Simulation summary

Formula  Space group  Functional  Result
orthorhombic MnFe3Co2Ni4  Pmm2, No. 25  DFT-r2SCAN  volume per atom 11.4 Å³/atom
rhombohedral RhRu6  R-3m, No. 166  DFT-r2SCAN  DOS within ~0.2 eV of EF 1.041 states/eV per atom